Calculated properties

| Formula | Space group | Method | Modulus of rigidity (G) [GPa] | Modulus of elasticity in tension [GPa] |
|---|---|---|---|---|
| Sc2NiAs | Amm2, no. 38 | r2SCAN meta-GGA | 66 | 164 |